Calculated properties

According to BEEF-vdW, a Lu substitutional on Y (LuY) in YIr2GaSi (P4/nmm, no. 129) (1 in every 8 substituted) (remark: doubtful: it includes the strain energy of another functional's geometry) has a substitution energy of 0.19 eV. According to r2SCAN+rVV10+SOC, Mg substituting for In (site 1 of 2) in In3AlAs4 (Amm2) (1 in 12) (remark: doubtful: it includes the strain energy of another functional's geometry) has a substitution energy of 0.12 eV. At the AM05 level, a Cu substitutional on Ag (CuAg) in Ba4Rh2Ag (I-42d, no. 122) (1 in every 4 substituted) (remark: doubtful: it includes the strain energy of another functional's geometry) shows a substitution energy of 0.72 eV. At the DFT (PBEsol) level, Sb substituting for Te in Cs2TeI4 (I4/mmm) (1 in 4) shows a substitution energy of 0.16 eV. At the optPBE-vdW level, a Re substitutional on Cu (ReCu) in CuSiO3 (P2_1/m, no. 11) (1 in every 6 substituted) (remark: not the ground state; doubtful: it includes the strain energy of another functional's geometry) shows a substitution energy of 2.01 eV. At the vdW-DF-C09 level, Ge substituting for Pb (site 5 of 6) in Pb6S2Se3Te (Pm) (1 in 12) (remark: doubtful: it includes the strain energy of another functional's geometry) shows a substitution energy of 1.00 eV. At the GAM level, N substituting for O (site 1 of 4) in MgNiP2O7 (C2) (1 in 21) shows a substitution energy of 4.14 eV. According to vdW-DF3-opt2, a Hf substitutional on Sb (HfSb) in permingeatite (Cu3SbSe4) (1 in every 4 substituted) (remark: doubtful: it includes the strain energy of another functional's geometry) has a substitution energy of -2.50 eV. According to DFT (PBEsol), a Mn substitutional on Ta (MnTa) in trirutile NiTa2O6 (1 in every 8 substituted) has a substitution energy of 5.17 eV. According to vdW-DF2, S substituting for O in Ba4In2O (P21/m) (1 in 4) (remark: doubtful: it includes the strain energy of another functional's geometry) has a substitution energy of 2.51 eV. According to r2SCAN meta-GGA, a Bi substitutional on As (BiAs) (site 2 of 2) in In7P2As2Sb3 (Cm, no. 8) (1 in every 6 substituted) has a substitution energy of 0.76 eV. According to r2SCAN+D3(BJ)+SOC, As substituting for Se (site 1 of 3) in TaSn3S4Se4 (Pm) (1 in 8) (remark: doubtful: it includes the strain energy of another functional's geometry) has a substitution energy of 1.06 eV. According to SOGGA, a N substitutional on Se (NSe) in rock-salt SnSe (Fm-3m, no. 225) (1 in every 16 substituted) (remark: doubtful) has a substitution energy of 2.16 eV. According to vdW-DF-cx, a Se substitutional on S (SeS) in RaS2 (C2/c, no. 15) (1 in every 16 substituted) (remark: doubtful: it includes the strain energy of another functional's geometry) has a substitution energy of 0.35 eV. According to DFT-LDA, S substituting for Se (site 2 of 3) in HgZn5Se3Te3 (P3m1) (1 in 12) has a substitution energy of -0.26 eV. According to DFT-LDA, As substituting for P in BaV2P2 (I4/mmm) (1 in 10) (remark: doubtful: it includes the strain energy of another functional's geometry) has a substitution energy of 0.50 eV. According to PET-OMat-S (machine-learned potential), an Al substitutional on Co (AlCo) in CaCoGa4 (P2_1/m, no. 11) (1 in every 4 substituted) has a substitution energy of 0.55 eV. According to PET-OMat-S (machine-learned potential), a Si substitutional on Ru (SiRu) in B20 RuGe (P2_13, no. 198) (1 in every 16 substituted) has a substitution energy of 1.07 eV. At the r2SCAN meta-GGA level, an O substitutional on S (OS) in Ti7As2S2 (Imm2, no. 44) (1 in every 6 substituted) shows a substitution energy of -0.16 eV. At the r2SCAN meta-GGA level, an Al substitutional on Zn (AlZn) (site 1 of 3) in Cd3HgZn3Te7 (R3m, no. 160) (1 in every 9 substituted) (remark: doubtful) shows a substitution energy of 1.01 eV. According to r2SCAN meta-GGA, a vanadium substitutional on Sn in SrAg2SnS3Se (P1, no. 1) (1 in every 4 substituted) has a substitution energy of -1.02 eV. According to r2SCAN+rVV10, a Ru substitutional on Co (RuCo) in TiCo2Al5 (I4/mmm, no. 139) (1 in every 8 substituted) has a substitution energy of -0.16 eV. According to PBEsol+D3(BJ), a Pb substitutional on Ga (PbGa) (next to 1 As, 2 P and 1 Sb) in Ga3PAsSb (Pmn2_1, no. 31) (1 in every 12 substituted) (remark: doubtful: it includes the strain energy of another functional's geometry) has a substitution energy of 1.67 eV. At the r2SCAN+rVV10 level, a Co substitutional on Sn (CoSn) in alpha-SnS (Pnma, no. 62) (1 in every 16 substituted) shows a substitution energy of 1.19 eV.